Q: What does DFT-PBEsol give for a (11-20) slab of K2CdZnBi2 in P-6m2 (9.6 Å slab)?
A: The electron affinity χ is 3.23 eV.

Task: estimate the DFT-PBE result for a (010) slab of Li3AuS2 in Ibam (16.9 Å slab).
Answer: electron affinity χ 1.99 eV

Task: estimate the HSE06@PBE result for the (010) surface of Au2O3 in Fdd2 (12.8 Å film) (remark: doubtful: the step to a band edge, which was taken from another method's bands, may not hold here).
Answer: electron affinity χ 6.31 eV

Task: estimate the revPBE result for a (100) slab of NaLiAsPN4 in I-4 (4.9 Å slab).
Answer: electron affinity χ 1.61 eV

In the lab, the (110) surface of GaAs (F-43m) shows an electron affinity of 4.07 eV (single crystal, (110) face, photoelectric threshold minus gap).
Task: estimate the DFT (r2SCAN) result for a (110) slab of zinc-blende GaAs in F-43m (4.0 Å slab).
Answer: electron affinity χ 3.62 eV

Task: estimate the DFT (LDA) result for the (010) surface of Ge2N2O in Cmc21 (8.8 Å film).
Answer: electron affinity χ 5.30 eV

Measurements on SiC (6H, P63mc) find an electron affinity of 3.45 eV.
Q: What does r2SCAN+rVV10 give for a two-dimensional crystal of SiC in P-6m2 (2L) (remark: doubtful)?
A: The electron affinity χ is 2.64 eV.

Task: estimate the r2SCAN+rVV10 result for a two-dimensional crystal of PtS2 in P-3m1 (1L).
Answer: electron affinity χ 4.64 eV

Q: What does optB88-vdW give for a two-dimensional crystal of InSbTe3 in R3m (1L) (remark: doubtful)?
A: The electron affinity χ is 3.80 eV.

Task: estimate the PBE0@PBE result for the (010) surface of MgCdZn2Te4 in Cm (8.8 Å film).
Answer: electron affinity χ 2.90 eV

Q: What does DFT-PBE give for the (110) surface of Zn2SO in P4/mmm (7.1 Å film)?
A: The electron affinity χ is 4.62 eV.

Experimentally, SiO2 (amorphous) has an electron affinity of 0.9 eV (300 K, approximate).
Task: estimate the PBEsol+D3 result for a (110) slab of orthorhombic tridymite (SiO2) in C2221 (4.4 Å slab).
Answer: electron affinity χ 2.31 eV

Task: estimate the PBEsol0 result for a neutral V_S center (site 1 of 2) in a sheet of W4S3O5 (36-atom simulation cell) (remark: doubtful).
Answer: electron affinity χ 3.92 eV

Q: What does HSE03 give for a two-dimensional crystal of MoS2?
A: The electron affinity χ is 4.26 eV.

As measured, HfO2 (phase not stated) has an electron affinity of 2.5 eV.
Q: What does SCAN give for the (010) surface of monoclinic HfO2 in P21/c (5.2 Å film)?
A: The electron affinity χ is 1.73 eV.

Q: What does revPBE give for a (010) slab of Ga3As2Sb in Imm2 (18.5 Å slab)?
A: The electron affinity χ is 4.17 eV.

Q: What does rSCAN give for a slab model of the (10-10) surface of GaAl5N6 (~9 Å thick ({11-20} of the parent hexagonal lattice), outermost Al replaced by In)?
A: The electron affinity χ is 3.83 eV.

Task: estimate the LAK result for a (100) slab of Pb6S5Se in C2/m (12.8 Å slab).
Answer: electron affinity χ 3.11 eV

Task: estimate the DFT-PBE result for a (010) slab of marcasite-type RuTe2 in Pnnm (16.0 Å slab).
Answer: electron affinity χ 4.47 eV

Q: What does LAK give for the (001) surface of PtSnS in P213 (12.2 Å film)?
A: The electron affinity χ is 4.36 eV.

Task: estimate the PBE+D3(BJ) result for a two-dimensional crystal of Sb3Ga3Se6Te2S (remark: doubtful).
Answer: electron affinity χ 4.34 eV

Task: estimate the DFT (r2SCAN) result for the (010) surface of ZnAsS in Pnma (7.4 Å film).
Answer: electron affinity χ 4.50 eV

Experimentally, Al2O3 (phase not stated) has an electron affinity of 1 eV.
Q: What does DFT-PBE give for a (0001) slab of α-Al2O3 in R-3c (6.6 Å slab)?
A: The electron affinity χ is 1.93 eV.

Experiment gives GaSe (phase not stated) an electron affinity of 3.35 eV.
Q: What does HSE06@PBE give for a sheet of delta-GaSe in P63mc (1 layer)?
A: The electron affinity χ is 3.45 eV.